DFT results

r²SCAN run on Si2CN4 (Aea2, No. 41), Zr_Si center finished: nearest-neighbour distance dNN of Zr (neighbour: N), charge 0 = 2.03 Å, off-centre displacement of the Zr atom at charge 0 = 0.35 Å, nearest-neighbour distance dNN of Zr (neighbour: N), charge -2 = 2.10 Å, off-centre displacement of the Zr atom at charge -2 = 0.70 Å, nearest-neighbour distance dNN of Zr (neighbour: N), charge -3 = 2.06 Å, off-centre displacement of the Zr atom at charge -3 = 0.75 Å